DFT-PBEsol run on Sr6As3P (Cm, No. 8) finished: incompressibility = 36 GPa
DFT-HSE06 run on Nb2Ti2N3 (I4/mmm, No. 139) finished: incompressibility = 284 GPa